Relaxed structures from a DFT study of an ordered monolayer of the aminosilane C15H35NOSi (O-H* + R-SiMe2(NMe2) → O-SiMe2R* + HNMe2, R = 11-hydroxyundecyl) on 4H-SiC(0001), with one OH on each top Si atom

They can include metastable forms, forms that only their symmetry keeps from distorting, and reference structures, such as a clean host or a free molecule. Many lattices were held, and may come from another functional. Learned potentials proposed many of the starting structures, and made any amorphous part.

A slab (29 C, 36 H, 5 O and 17 Si atoms), relaxed in rev-vdW-DF2 with the first 12 atoms held:
87
Lattice="-5.3259 3.0749 0 0 -6.1498 0 0 0 48" pbc="T T F"
H 0 -3.075 1
H -2.663 -1.537 1
H 0 0 1
H -2.663 1.538 1
C 0 -3.075 2.098
C -2.663 -1.537 2.098
C 0 0 2.098
C -2.663 1.537 2.098
Si -1.775 -3.075 2.729
Si -4.438 -1.537 2.729
Si -1.775 0 2.729
Si -4.438 1.537 2.729
C -1.775 -3.075 4.627
C -4.437 -1.537 4.622
C -1.776 0 4.627
C -4.44 1.538 4.622
Si -5.324 -3.073 5.259
Si -2.664 -1.538 5.262
Si -5.322 -0.001 5.258
Si -2.666 1.537 5.258
C -5.319 -0.003 7.148
C -2.67 1.538 7.147
C -5.324 -3.07 7.15
C -2.663 -1.539 7.157
Si -0.9 -4.607 7.783
Si -3.549 -3.08 7.801
Si -0.882 -1.539 7.775
Si -3.544 0.002 7.803
C -0.913 -4.601 9.67
C -3.557 -3.084 9.716
C -0.877 -1.544 9.661
C -3.536 -0.002 9.719
Si -2.647 -1.556 10.29
Si -5.319 -0.008 10.279
Si -0.028 0.008 10.26
Si -2.669 1.539 10.394
O -5.289 -0.069 11.948
O -0.203 0.008 11.912
O -2.64 -4.61 12.048
O -2.55 -1.661 11.954
H -0.051 -5.246 12.291
H -0.811 -2.828 12.33
H -2.05 -0.899 12.324
Si -2.8 1.593 13.723
H -4.233 -2.578 14.002
H -3.677 -0.722 14.012
H -5.238 2.098 13.98
H -1.137 -2.723 14.176
C -4.294 -3.623 14.326
H -1.93 -0.681 14.399
H -0.423 -4.307 14.488
C -2.878 -0.126 14.465
C -1.348 -3.718 14.604
H -4.277 -3.631 15.426
H -3.105 -0.009 15.538
C -1.632 -3.5 16.108
H -0.013 -2.099 16.141
H -2.515 -2.844 16.211
H -1.896 -4.452 16.607
C -0.465 -2.822 16.837
H -4.998 -0.486 17.064
H -4.933 2.71 17.671
H -1.814 -1.52 17.907
C -0.866 -2.06 18.104
C -5.135 2.038 18.529
H -4.176 1.524 18.741
H -1.081 -2.758 18.936
H -4.388 -1.509 19.191
H -1.194 0.29 19.524
C -0.214 -0.184 19.73
C -4.518 -2.173 20.069
H -3.527 -2.639 20.239
H -0.372 -0.834 20.612
H -3.717 0.392 20.731
H -0.559 -3.93 21.102
C -4.902 -1.331 21.287
C -3.874 -0.249 21.621
H -2.897 -0.725 21.832
H -3.13 -3.797 22.183
H -5.035 -1.988 22.167
H -5.272 1.086 22.614
C -4.284 0.627 22.807
C -3.276 1.735 23.084
H -2.291 1.302 23.35
H -4.398 -0.007 23.707
O -3.71 -3.491 24.1
H -3.864 2.152 24.918

A slab (29 C, 36 H, 5 O and 17 Si atoms), relaxed in rev-vdW-DF2 with the first 12 atoms held:
87
Lattice="-5.3259 3.0749 0 0 -6.1498 0 0 0 48" pbc="T T F"
H 0 -3.075 1
H -2.663 -1.537 1
H 0 0 1
H -2.663 1.538 1
C 0 -3.075 2.098
C -2.663 -1.537 2.098
C 0 0 2.098
C -2.663 1.537 2.098
Si -1.775 -3.075 2.729
Si -4.438 -1.537 2.729
Si -1.775 0 2.729
Si -4.438 1.537 2.729
C -1.775 -3.076 4.628
C -4.438 -1.536 4.624
C -1.775 -0.002 4.625
C -4.439 1.539 4.624
Si -5.325 -3.072 5.259
Si -2.664 -1.538 5.262
Si -5.324 0.001 5.26
Si -2.664 1.535 5.256
C -5.324 -3.068 7.15
C -2.665 1.53 7.143
C -2.665 -1.541 7.156
C -5.323 0.002 7.153
Si -0.898 -4.605 7.789
Si -3.546 -3.089 7.789
Si -0.885 -1.531 7.781
Si -3.548 0 7.803
C -0.904 -4.591 9.683
C -3.538 -3.1 9.69
C -0.875 -1.517 9.672
C -3.541 -0.007 9.719
Si -5.315 -3.042 10.259
Si -2.643 -1.559 10.275
Si -5.321 0.017 10.297
Si -2.659 1.523 10.391
O -5.204 -2.89 11.91
O -2.512 -1.678 11.934
O -5.301 0.087 11.957
O -2.563 1.479 12.057
H -0.62 -5.447 12.291
H -0.805 -2.573 12.292
H -3.363 -1.967 12.338
Si -2.858 1.43 13.726
H -5.306 1.983 13.924
H -3.894 -0.792 14.028
H -1.187 -2.926 14.226
H -4.295 -2.724 14.19
H -2.117 -0.93 14.223
C -4.364 2.344 14.347
C -2.994 -0.301 14.418
H -0.502 -4.52 14.533
C -1.417 -3.917 14.65
H -4.377 2.183 15.437
H -3.116 -0.204 15.511
C -1.71 -3.717 16.154
H -0.121 -2.291 16.2
H -2.601 -3.071 16.264
H -1.964 -4.677 16.643
C -0.548 -3.036 16.888
H -5.063 -0.69 17.084
H -5.067 2.504 17.724
H -1.905 -1.792 18.019
C -0.936 -2.306 18.177
C -5.219 1.816 18.58
H -4.238 1.327 18.749
H -1.101 -3.022 19.006
H -4.482 -1.74 19.244
H -1.266 0.031 19.641
C -0.272 -0.43 19.807
C -4.58 -2.408 20.123
H -3.579 -2.863 20.264
H -0.389 -1.094 20.686
H -3.775 0.155 20.77
H -0.603 -4.178 21.196
C -4.939 -1.574 21.353
C -3.908 -0.487 21.663
H -2.925 -0.96 21.85
H -3.156 -4.034 22.218
H -5.045 -2.235 22.235
H -5.284 0.846 22.689
C -4.293 0.386 22.859
C -3.277 1.491 23.118
H -2.286 1.056 23.354
H -4.388 -0.25 23.761
O -3.684 -3.741 24.152
H -3.818 1.896 24.97

A slab (29 C, 36 H, 5 O and 17 Si atoms), relaxed in rev-vdW-DF2 with the first 12 atoms held:
87
Lattice="-5.3259 3.0749 0 0 -6.1498 0 0 0 48" pbc="T T F"
H 0 -3.075 1
H -2.663 -1.537 1
H 0 0 1
H -2.663 1.538 1
C 0 -3.075 2.098
C -2.663 -1.537 2.098
C 0 0 2.098
C -2.663 1.537 2.098
Si -1.775 -3.075 2.729
Si -4.438 -1.537 2.729
Si -1.775 0 2.729
Si -4.438 1.537 2.729
C -1.775 -3.073 4.624
C -4.439 -1.539 4.622
C -1.775 0 4.627
C -4.438 1.537 4.627
Si -2.661 -4.61 5.257
Si -5.325 -3.075 5.261
Si 0 -3.078 5.258
Si -2.666 -1.537 5.257
C -2.659 -4.607 7.147
C -2.669 -1.536 7.148
C -5.325 -0.007 7.149
C -5.324 3.073 7.156
Si -0.892 -4.617 7.8
Si -3.546 -3.077 7.797
Si -0.892 -1.545 7.774
Si -3.547 0.013 7.786
C -0.89 -4.626 9.714
C -3.539 -3.073 9.709
C -0.892 -1.553 9.66
C -3.544 0.028 9.678
Si -2.659 -1.513 10.272
Si -5.322 -0.01 10.278
Si -5.317 3.047 10.276
Si -2.658 -4.599 10.39
O -2.582 -1.386 11.934
O -5.287 -0.07 11.946
O -5.272 2.891 11.935
O -2.664 -4.585 12.043
H -3.442 -1.091 12.313
H -0.857 -0.267 12.299
H -5.113 0.817 12.331
Si -2.61 -4.495 13.72
H -0.178 -4.896 13.845
H -1.961 -2.108 13.993
H -1.036 -0.259 14.24
H -4.138 -0.297 14.313
H -5.042 1.241 14.262
C -1.051 -5.317 14.355
H -3.647 -2.378 14.442
C -2.629 -2.794 14.53
C -4.074 0.78 14.511
H -0.957 -5.116 15.433
H -3.948 0.896 15.602
C -2.21 -2.855 16.014
H -1.141 -3.128 16.06
H -2.228 -0.697 16.063
H -2.749 -3.657 16.555
C -2.381 -1.526 16.769
H -3.42 -1.422 17.138
H -0.378 -1.664 17.542
H -1.122 -5.393 17.606
C -1.378 -1.364 17.916
C -1.272 0.063 18.456
H -1.612 -2.066 18.74
H -2.225 0.368 18.931
H -4.507 -3.184 18.97
H -5.052 -0.747 19.029
C -0.12 -5.906 19.444
C -5.26 -1.387 19.908
H -0.885 -4.085 20.334
H -0.276 -0.412 20.323
H -3.185 -1.57 20.485
H -3.83 0.884 20.543
C -4.137 -1.217 20.93
C -3.962 0.221 21.42
H -4.316 -1.885 21.797
H -2.486 -3.665 21.894
H -1.854 0.036 21.859
H -4.891 0.555 21.922
C -2.773 0.39 22.367
C -2.565 -4.312 22.793
H -0.646 -4.503 23.194
H -2.899 -0.24 23.266
H -3.428 -3.954 23.38
O -1.427 -4.129 23.645

A slab (33 C, 38 H, 6 O and 21 Si atoms), relaxed in rev-vdW-DF2 with the first 15 atoms held:
98
Lattice="-5.3259 -6.1498 0 2.663 -4.6124 0 0 0 48" pbc="T T F"
H -2.663 -7.687 1
H 0 -6.149 1
H -2.663 -4.612 1
H 0 -3.075 1
H 0 0 1
C -2.663 -7.687 2.098
C 0 -6.15 2.098
C -2.663 -4.612 2.098
C 0 -3.075 2.098
C 0 0 2.098
Si -1.775 -9.225 2.729
Si -1.775 -6.15 2.729
Si 0.888 -4.612 2.729
Si -1.775 -3.075 2.729
Si 0.888 -1.538 2.729
C -1.774 -9.227 4.625
C -1.774 -6.152 4.625
C 0.886 -4.611 4.625
C -1.775 -3.073 4.624
C 0.886 -1.537 4.624
Si -2.665 -7.691 5.255
Si 0.002 -6.148 5.262
Si -2.659 -4.613 5.256
Si 2.66 -4.613 5.262
Si -0.001 -3.074 5.261
C -2.668 -7.693 7.142
C -2.656 -4.612 7.144
C 0.002 -6.147 7.156
C 2.658 -4.614 7.156
C -0.002 -3.073 7.153
Si -0.891 -7.689 7.771
Si -3.548 -6.149 7.771
Si -0.881 -4.606 7.801
Si 1.766 -3.078 7.799
Si -0.885 -1.543 7.81
C -0.899 -7.688 9.657
C -3.546 -6.142 9.657
C -0.88 -4.597 9.713
C 1.759 -3.074 9.707
C -0.888 -1.539 9.723
Si -2.654 -10.749 10.294
Si -2.674 -7.676 10.268
Si -0.017 -6.154 10.297
Si -2.67 -4.598 10.266
Si -0.002 -3.066 10.402
O -2.775 -7.553 11.936
O -5.224 -6.037 11.95
O -2.738 -4.451 11.933
O -0.153 -6.203 11.954
O 0.008 -3.059 12.05
H -0.148 -7.135 12.28
H -4.432 -6.516 12.289
H -2.574 -8.395 12.401
H -2.132 -5.058 12.41
Si 0.03 -2.987 13.729
H 1.144 -5.628 13.812
H -0.889 -5.293 13.827
H -2.785 -9.621 13.949
H -2.083 -4.073 14.303
C -3.557 -9.024 14.445
C -1.029 -4.388 14.438
H -3.248 -7.966 14.459
C -0.75 -1.458 14.452
H 0.004 -0.695 14.681
H -1.097 -6.83 15.341
H -1.206 -1.763 15.41
H 1.719 -3.199 15.498
C -0.833 -4.78 15.917
H -2.544 -6.099 16.031
C -1.445 -6.165 16.157
H 0.239 -4.806 16.181
H -1.439 -8.788 16.569
H -1.297 -4.031 16.586
H -2.851 -8.153 17.41
C -1.751 -8.259 17.491
C -1.127 -6.864 17.48
H -0.027 -6.938 17.604
H -4.497 -6.368 17.616
H -1.498 -6.273 18.337
H 2.103 -4.186 18.493
C -4.794 -5.891 18.572
H 0.366 -2.491 18.584
C -1.428 -9.149 18.688
H -2.997 -4.687 18.753
H -0.088 -4.744 19.453
H -1.007 -1.85 19.504
H -1.73 -8.652 19.631
C 0.082 -2.04 19.556
C -4.518 -6.856 19.723
H -3.428 -7.037 19.798
C -0.332 -4.358 20.464
H -1.431 -4.22 20.512
H -4.824 -6.396 20.682
C 0.369 -3.03 20.684
H 1.456 -3.216 20.757
H -0.434 -6.095 21.408
O 0.105 -5.286 21.473
H 0.05 -2.603 21.651

A slab (33 C, 38 H, 6 O and 21 Si atoms), relaxed in rev-vdW-DF2 with the first 15 atoms held:
98
Lattice="-5.3259 -6.1498 0 2.663 -4.6124 0 0 0 48" pbc="T T F"
H -2.663 -7.687 1
H 0 -6.149 1
H -2.663 -4.612 1
H 0 -3.075 1
H 0 0 1
C -2.663 -7.687 2.098
C 0 -6.15 2.098
C -2.663 -4.612 2.098
C 0 -3.075 2.098
C 0 0 2.098
Si -1.775 -9.225 2.729
Si -1.775 -6.15 2.729
Si 0.888 -4.612 2.729
Si -1.775 -3.075 2.729
Si 0.888 -1.538 2.729
C -1.774 -9.225 4.625
C -1.775 -6.151 4.624
C 0.888 -4.612 4.623
C -1.775 -3.074 4.626
C 0.886 -1.538 4.625
Si -2.665 -7.689 5.257
Si 0 -6.147 5.26
Si -2.659 -4.613 5.258
Si 2.661 -4.611 5.26
Si 0 -3.077 5.26
C -2.666 -7.689 7.146
C -2.657 -4.613 7.149
C 0.001 -6.145 7.152
C 2.658 -4.611 7.152
C 0.001 -3.079 7.151
Si -0.888 -7.687 7.772
Si -3.553 -6.15 7.778
Si -0.883 -4.608 7.808
Si 1.769 -3.073 7.801
Si -0.883 -1.545 7.79
C -0.89 -7.686 9.658
C -3.559 -6.147 9.672
C -0.887 -4.606 9.734
C 1.769 -3.068 9.711
C -0.885 -1.551 9.681
Si -2.663 -7.667 10.289
Si 0.003 -6.161 10.282
Si -2.689 -4.608 10.278
Si -0.007 -0.008 10.286
Si 0.005 -3.066 10.392
O -2.634 -7.487 11.946
O -2.873 -4.505 11.945
O 0.01 -0.053 11.941
O 0.057 -6.199 11.953
O -0.011 -3.059 12.041
H 0.087 -7.119 12.302
H 1.921 -5.174 12.315
H -2.065 -8.152 12.39
H -2.744 -5.369 12.402
H -0.905 -5.296 13.743
Si 0.085 -3.02 13.717
H -2.721 -9.604 13.793
H 1.031 -5.815 14.184
H -2.039 -4.067 14.28
C -3.482 -9.071 14.372
H -3.218 -8.002 14.41
C -0.994 -4.417 14.4
C -0.645 -1.515 14.541
H 0.042 -0.663 14.516
H -1.029 -6.892 15.259
H 1.858 -3.299 15.407
H -0.758 -1.811 15.602
C -0.789 -4.848 15.867
H -2.486 -6.186 15.955
C -1.386 -6.242 16.083
H 0.283 -4.87 16.132
H -1.352 -8.875 16.48
H -1.258 -4.12 16.556
H -2.773 -8.254 17.315
C -1.674 -8.352 17.401
C -1.061 -6.952 17.398
H 0.038 -7.017 17.522
H -4.4 -6.461 17.521
H -1.438 -6.37 18.26
H 2.189 -4.289 18.388
C -4.707 -5.987 18.475
H 0.451 -2.584 18.479
C -1.351 -9.241 18.598
H -2.919 -4.773 18.668
H -0.026 -4.836 19.339
H -0.923 -1.947 19.402
H -1.66 -8.748 19.54
C 0.166 -2.137 19.453
C -4.435 -6.953 19.626
H -3.345 -7.133 19.706
C -0.258 -4.454 20.355
H -1.355 -4.309 20.415
H -4.747 -6.495 20.584
H 1.539 -3.325 20.642
C 0.453 -3.132 20.576
H -0.367 -6.194 21.292
O 0.183 -5.391 21.353
H 0.143 -2.706 21.546

A slab (33 C, 38 H, 6 O and 21 Si atoms), relaxed in rev-vdW-DF2 with the first 15 atoms held:
98
Lattice="-5.3259 -6.1498 0 2.663 -4.6124 0 0 0 48" pbc="T T F"
H -2.663 -7.687 1
H 0 -6.149 1
H -2.663 -4.612 1
H 0 -3.075 1
H 0 0 1
C -2.663 -7.687 2.098
C 0 -6.15 2.098
C -2.663 -4.612 2.098
C 0 -3.075 2.098
C 0 0 2.098
Si -1.775 -9.225 2.729
Si -1.775 -6.15 2.729
Si 0.888 -4.612 2.729
Si -1.775 -3.075 2.729
Si 0.888 -1.538 2.729
C -1.774 -9.226 4.625
C -1.774 -6.151 4.624
C 0.887 -4.61 4.624
C -1.774 -3.072 4.626
C 0.886 -1.537 4.625
Si -2.664 -7.69 5.256
Si 0.001 -6.146 5.261
Si -2.659 -4.612 5.255
Si 2.66 -4.611 5.261
Si 0.001 -3.074 5.262
C -2.666 -7.691 7.143
C -2.656 -4.611 7.143
C 0.002 -6.142 7.155
C 2.658 -4.611 7.154
C 0.002 -3.074 7.156
Si -0.887 -7.686 7.77
Si -3.55 -6.147 7.771
Si -0.885 -4.603 7.807
Si 1.771 -3.073 7.805
Si -0.884 -1.543 7.8
C -3.55 -9.222 9.723
C -0.882 -7.686 9.652
C -3.544 -6.145 9.656
C -0.881 -4.601 9.723
C -0.878 -1.546 9.705
Si -2.642 -7.668 10.27
Si -5.305 -6.158 10.28
Si 0.008 -6.157 10.287
Si -2.667 -4.606 10.291
Si 0.007 -3.072 10.405
O -2.466 -7.575 11.939
O -5.141 -6.245 11.944
O 0.082 -6.203 11.945
O -2.692 -4.612 11.947
O 0.069 -3.058 12.051
H -0.761 -6.541 12.326
H -3.571 -4.428 12.34
H -3.251 -7.175 12.374
H 2.054 -5.061 12.4
Si 0.022 -3 13.727
H -2.768 -9.511 13.802
H -1.011 -5.259 13.802
H 0.975 -5.781 14.127
H -2.101 -4.008 14.321
C -3.547 -9.037 14.408
C -1.062 -4.37 14.441
H -3.289 -7.969 14.506
C -0.71 -1.474 14.514
H -0.021 -0.623 14.515
H -1.105 -6.831 15.327
H 1.808 -3.31 15.425
H -0.85 -1.765 15.573
C -0.839 -4.785 15.909
H -2.549 -6.105 16.029
C -1.448 -6.17 16.147
H 0.236 -4.82 16.158
H -1.411 -8.803 16.571
H -1.288 -4.044 16.598
H -2.835 -8.172 17.396
C -1.735 -8.268 17.485
C -1.12 -6.869 17.466
H -0.02 -6.938 17.584
H -4.46 -6.375 17.641
H -1.489 -6.279 18.326
H 2.128 -4.194 18.5
C -4.768 -5.89 18.589
H 0.393 -2.485 18.621
C -1.414 -9.141 18.694
H -2.982 -4.669 18.77
H -0.097 -4.735 19.514
H -0.98 -1.843 19.541
H -1.727 -8.635 19.629
C 0.109 -2.03 19.592
H -3.404 -7.02 19.831
C -4.494 -6.842 19.751
C -0.318 -4.335 20.525
H -1.414 -4.184 20.593
H -4.805 -6.375 20.703
C 0.402 -3.014 20.723
H 1.488 -3.211 20.781
H -0.426 -6.06 21.492
O 0.127 -5.259 21.535
H 0.102 -2.576 21.691

A slab (20 C, 10 H, 5 O and 20 Si atoms), relaxed in rev-vdW-DF2 with the first 15 atoms held:
55
Lattice="-5.3259 -6.1498 0 2.663 -4.6124 0 0 0 48" pbc="T T F"
H -2.663 -7.687 1
H 0 -6.149 1
H -2.663 -4.612 1
H 0 -3.075 1
H 0 0 1
C -2.663 -7.687 2.098
C 0 -6.15 2.098
C -2.663 -4.612 2.098
C 0 -3.075 2.098
C 0 0 2.098
Si -1.775 -9.225 2.729
Si -1.775 -6.15 2.729
Si 0.888 -4.612 2.729
Si -1.775 -3.075 2.729
Si 0.888 -1.538 2.729
C -1.775 -9.225 4.624
C -1.776 -6.151 4.625
C 0.887 -4.612 4.626
C -1.775 -3.075 4.624
C 0.887 -1.537 4.624
Si -2.664 -7.688 5.259
Si 0 -6.15 5.259
Si -2.662 -4.612 5.258
Si -0.001 -3.074 5.26
Si 0 0 5.26
C -2.665 -7.69 7.15
C -0.001 -6.151 7.149
C -2.661 -4.612 7.149
C -5.325 -6.149 7.151
C -0.002 -3.072 7.151
Si -0.89 -7.69 7.787
Si -3.547 -6.149 7.788
Si -0.884 -4.611 7.79
Si 1.771 -3.077 7.793
Si -0.89 -1.533 7.794
C -0.896 -7.693 9.686
C -3.541 -6.144 9.687
C -0.878 -4.606 9.69
C 1.765 -3.076 9.695
C -0.895 -1.521 9.695
Si -2.654 -10.746 10.309
Si -2.676 -7.688 10.303
Si -0.012 -6.152 10.303
Si -2.651 -4.603 10.301
Si -0.008 -3.056 10.318
O -2.61 -10.629 11.973
O -2.74 -7.642 11.975
O -0.079 -6.182 11.98
O -2.629 -4.502 11.97
O 0.007 -2.998 11.977
H -0.376 -7.056 12.323
H -2.814 -8.541 12.372
H -4.47 -6.431 12.363
H -1.835 -4.919 12.373
H -0.674 -2.411 12.365

A slab (37 C, 40 H, 7 O and 25 Si atoms), relaxed in rev-vdW-DF2 with the first 18 atoms held:
109
Lattice="-5.3259 6.1498 0 -5.3259 -3.0749 0 0 0 48" pbc="T T F"
H -2.663 -1.537 1
H -5.326 0 1
H 0 0 1
H -7.989 1.538 1
H -2.663 1.538 1
H -5.326 3.075 1
C -2.663 -1.538 2.098
C -5.326 0 2.098
C 0 0 2.098
C -7.989 1.537 2.098
C -2.663 1.537 2.098
C -5.326 3.075 2.098
Si -4.438 -1.538 2.729
Si -7.101 0 2.729
Si -1.775 0 2.729
Si -4.438 1.537 2.729
Si -7.101 3.075 2.729
Si -4.438 4.612 2.729
C -4.436 -1.539 4.625
C -7.102 0.002 4.623
C -1.775 -0.001 4.627
C -4.437 1.537 4.626
C -7.102 3.074 4.624
C -4.441 4.613 4.622
Si -5.325 -3.075 5.261
Si -5.326 -0.002 5.255
Si -7.993 1.539 5.256
Si -2.66 1.539 5.259
Si -5.328 3.076 5.257
Si -7.987 4.61 5.263
C -5.325 -0.005 7.142
C -7.998 1.538 7.146
C -5.331 3.075 7.146
C -2.656 1.541 7.151
C -10.649 3.075 7.155
C -7.986 4.61 7.158
Si -6.205 -1.541 7.802
Si -3.55 0.005 7.778
Si -6.221 1.531 7.771
Si -8.879 3.075 7.805
Si -3.557 3.075 7.784
Si -6.207 4.617 7.799
C -6.198 -1.545 9.718
C -3.547 0.013 9.665
C -6.23 1.524 9.651
C -8.876 3.082 9.72
C -3.568 3.076 9.684
C -6.199 4.622 9.71
Si -2.651 -1.515 10.282
Si -5.321 0.009 10.295
Si -7.996 1.533 10.306
Si -2.663 1.554 10.281
Si -5.346 3.052 10.279
Si -10.639 3.074 10.394
O -2.551 -1.431 11.939
O -2.725 1.718 11.942
O -5.372 2.914 11.942
O -5.317 -3.018 12.045
O -5.274 0.016 11.969
O -7.99 1.539 11.975
H -7.938 0.622 12.335
H -5.104 0.929 12.307
H -6.279 2.968 12.318
H -3.411 -1.223 12.363
H -2.094 1.158 12.437
Si -10.585 3.053 13.72
H -4.545 3.729 13.796
H -4.165 -0.915 14.174
H -2.442 0.266 14.189
H -8.233 3.952 14.173
H -6.863 -1.263 14.32
C -3.943 -1.962 14.443
C -1.487 0.723 14.478
C -5.082 4.405 14.474
H -6.104 3.991 14.571
H -7.81 1.889 14.923
H -8.014 0.17 15.244
H -4.027 -2.017 15.542
H -1.386 0.562 15.566
C -8.187 1.173 15.677
C -4.372 4.42 15.846
H -5.474 1.568 15.937
H -5.836 -0.1 16.379
H -9.916 2.268 16.414
H -4.751 3.595 16.477
C -5.897 0.942 16.747
C -7.365 1.313 16.956
H -3.178 1.43 16.962
H -3.507 -0.272 17.282
H -7.433 2.354 17.328
C -3.567 0.739 17.734
H -6.185 -1.962 17.816
H -7.796 0.671 17.751
C -5.033 1.076 18.001
H -1.182 -0.584 18.197
H -5.107 2.11 18.396
H -9.173 3.841 18.522
C -1.212 0.44 18.622
H -5.431 0.416 18.796
C -2.662 0.789 18.964
H -9.453 2.167 19.086
H -2.7 1.802 19.412
C -9.486 3.23 19.396
H -3.035 0.092 19.736
C -5.573 -2.545 19.804
H -5.566 -1.517 20.21
H -7.722 3.112 20.282
O -8.604 3.461 20.506
H -0.579 -0.131 20.624

A slab (37 C, 40 H, 7 O and 25 Si atoms), relaxed in rev-vdW-DF2 with the first 18 atoms held:
109
Lattice="-7.9889 -4.6124 0 2.663 -4.6124 0 0 0 48" pbc="T T F"
H -5.326 -6.15 1
H -2.663 -4.612 1
H -5.326 -3.075 1
H 0 -3.075 1
H -2.663 -1.537 1
H 0 0 1
C -5.326 -6.15 2.098
C -2.663 -4.612 2.098
C -5.326 -3.075 2.098
C 0 -3.075 2.098
C -2.663 -1.538 2.098
C 0 0 2.098
Si -4.438 -7.687 2.729
Si -1.775 -6.15 2.729
Si -4.438 -4.612 2.729
Si 0.888 -4.612 2.729
Si -1.775 -3.075 2.729
Si 0.888 -1.538 2.729
C -4.438 -7.685 4.626
C -7.1 -6.149 4.625
C -1.777 -6.149 4.625
C -4.44 -4.612 4.626
C 0.889 -4.614 4.623
C -1.776 -3.076 4.624
Si -5.324 -9.223 5.259
Si -2.664 -7.686 5.261
Si -5.326 -6.148 5.265
Si -2.666 -4.613 5.264
Si 0.002 -3.076 5.254
Si -2.665 -1.539 5.257
C 0.002 -3.076 7.14
C -2.665 -1.54 7.145
C -5.323 -9.222 7.15
C -2.663 -7.685 7.152
C -5.326 -6.147 7.161
C -2.668 -4.613 7.159
Si -3.55 -6.158 7.805
Si -6.211 -4.603 7.802
Si -0.886 -4.611 7.779
Si -3.558 -3.072 7.8
Si 1.773 -3.075 7.792
Si -0.886 -1.539 7.774
C -6.212 -7.689 9.695
C -3.545 -6.162 9.712
C -6.204 -4.596 9.706
C -0.879 -4.609 9.673
C -3.554 -3.069 9.709
C -0.879 -1.541 9.661
Si -5.323 -6.145 10.303
Si -7.979 -4.618 10.295
Si -2.648 -4.614 10.276
Si 0.006 -3.071 10.299
Si -2.64 -1.529 10.278
Si -5.317 -3.073 10.396
O -2.52 -4.65 11.935
O -2.453 -1.481 11.944
O -5.259 -6.083 11.963
O -7.9 -4.691 11.954
O -5.265 -3.063 12.047
O 0.061 -3.069 11.968
H -6.144 -5.903 12.356
H -0.59 -5.802 12.429
H -3.353 -4.931 12.372
H 1.881 -4.898 12.362
H -0.811 -2.892 12.382
Si -5.253 -3.093 13.724
H -5.099 -7.615 13.845
H -1.625 -5.291 13.932
H -4.465 -5.488 14.116
H -7.2 -5.454 14.258
H -3.162 -4.264 14.284
C -1.588 -6.261 14.438
C -4.224 -4.473 14.443
C -4.296 -7.912 14.538
H -3.197 -1.967 14.499
C -7.226 -4.714 15.08
H 1.255 -4.565 15.172
H -4.329 -7.205 15.391
H -1.936 -6.096 15.472
H -4.386 -4.428 15.534
H -0.893 -2.352 15.463
H -6.422 -5.016 15.776
C 2.099 -4.86 15.828
C -0.775 -1.675 16.335
H -2.284 -3.873 16.62
H 2.08 -4.154 16.682
H -0.197 -5.986 16.798
H 0.143 -2.022 16.849
C -1.976 -1.84 17.267
H -3.897 -5.544 17.525
C -2.286 -3.307 17.571
H -4.432 -3.069 17.65
H -1.469 -3.747 18.176
H -1.802 -1.276 18.203
H -5.634 -7.234 18.307
C -3.631 -3.528 18.264
C -3.959 -5.005 18.491
H -6.11 -4.77 18.463
H -3.184 -5.462 19.137
C -5.339 -5.24 19.105
H -3.651 -2.988 19.232
C -5.66 -6.724 19.287
H 0.176 -1.894 19.295
H -4.886 -7.206 19.913
C 0.97 -2.346 19.919
O 0.773 -3.77 20.036
H -5.399 -4.723 20.082
H -0.14 -3.931 20.335
H 0.925 -1.867 20.917

A slab (37 C, 40 H, 7 O and 25 Si atoms), relaxed in rev-vdW-DF2 with the first 18 atoms held:
109
Lattice="-5.3259 6.1498 0 -5.3259 -3.0749 0 0 0 48" pbc="T T F"
H -2.663 -1.537 1
H -5.326 0 1
H 0 0 1
H -7.989 1.538 1
H -2.663 1.538 1
H -5.326 3.075 1
C -2.663 -1.538 2.098
C -5.326 0 2.098
C 0 0 2.098
C -7.989 1.537 2.098
C -2.663 1.537 2.098
C -5.326 3.075 2.098
Si -4.438 -1.538 2.729
Si -7.101 0 2.729
Si -1.775 0 2.729
Si -4.438 1.537 2.729
Si -7.101 3.075 2.729
Si -4.438 4.612 2.729
C -4.437 -1.54 4.626
C -7.101 -0.001 4.627
C -1.774 0 4.625
C -4.439 1.536 4.625
C -7.102 3.077 4.624
C -4.438 4.612 4.622
Si -2.662 -1.535 5.261
Si -5.323 -0.003 5.26
Si -7.99 1.539 5.256
Si -2.665 1.535 5.26
Si -5.327 3.077 5.256
Si -5.324 6.147 5.262
C -7.99 1.541 7.144
C -5.327 3.076 7.145
C -2.66 -1.531 7.153
C -5.322 -0.007 7.152
C -2.667 1.534 7.152
C -5.323 6.143 7.155
Si -6.217 -1.545 7.785
Si -3.55 -0.003 7.81
Si -6.212 1.535 7.773
Si -8.869 3.086 7.792
Si -3.552 3.077 7.78
Si -6.216 4.607 7.803
C -6.215 -1.559 9.678
C -3.55 -0.001 9.732
C -6.208 1.528 9.657
C -8.857 3.097 9.692
C -3.546 3.082 9.675
C -6.213 4.6 9.715
Si -5.34 -0.015 10.297
Si -7.973 1.547 10.268
Si -2.655 1.549 10.302
Si -10.626 3.063 10.281
Si -5.313 3.05 10.297
Si -2.653 -1.528 10.394
O -5.408 -0.024 11.947
O -7.874 1.589 11.931
O -10.446 3.023 11.936
O -2.576 -1.486 12.046
O -2.542 1.637 11.976
O -5.203 2.92 11.968
H -6.235 -0.441 12.287
H -8.681 1.979 12.336
H -5.933 2.365 12.328
H -0.595 -0.305 12.436
H -3.347 2.047 12.372
Si -2.682 -1.482 13.722
H -4.299 0.429 13.818
H -5.553 4.506 14.062
H -9.098 2.407 14.182
H -0.7 0.071 14.317
H -7.322 2.325 14.359
C -6.34 5.175 14.447
H -4.948 -1.031 14.536
C -4.037 -0.406 14.48
C -8.207 2.967 14.489
H -2.298 1.562 14.955
H -3.84 2.242 15.469
H -6.402 4.999 15.534
H -8.319 3.154 15.573
C -3.04 1.537 15.777
C -3.654 0.137 15.875
H -6.764 0.621 16.035
H -2.956 -0.538 16.407
H -4.548 0.189 16.519
H -8.317 1.014 16.762
C -7.375 0.463 16.946
H -5.869 2.716 16.945
C -2.378 2.05 17.057
H -1.456 1.467 17.249
H -7.401 3.089 17.733
H -5.04 4.913 17.658
H -3.042 1.87 17.926
C -6.423 2.594 17.897
C -6.657 1.1 18.137
H -4.209 -2.072 18.205
H -5.688 0.598 18.316
H -6.501 5.298 18.576
C -5.501 4.826 18.662
C -5.667 3.34 18.996
H -7.249 0.951 19.06
H -4.672 2.879 19.142
C -4.525 -2.147 19.267
H -5.5 -1.642 19.354
H -8.97 2.087 19.719
C -9.98 2.536 19.665
H -6.189 3.223 19.968
O -3.637 -1.396 20.108
H -8.086 4.327 20.08
H -5.085 5.545 20.679
